Crystal	Symmetry	Theory	Remark	Formation enthalpy [eV/atom]
Ag4KCs3F12	P422, no. 89	PBEsol	-	-1.9
In3NiRh2Mg3	P-62m, no. 189	r2SCAN	-	-0.3
Ir3PdYb2	R-3m, no. 166	r2SCAN	doubtful: two programs disagree under PBEsol	-0.8
Ni2Cu4Sc2Ge	C2/m, no. 12	OFR2	doubtful: it includes the strain energy of another functional's geometry	-0.3
BiZrSc	P4/nmm, no. 129	r2SCAN+SOC	-	-0.6
Zr2HfSe2Te4	Cm, no. 8	HSE06+D3(BJ)	doubtful: it includes the strain energy of another functional's geometry	-1.2
W3V3Ge2	R32, no. 155	PET-OMat-S (machine-learned potential)	-	-0.2
Nb3Ta4	P6/mmm, no. 191	rev-vdW-DF2	doubtful: it includes the strain energy of another functional's geometry	0.2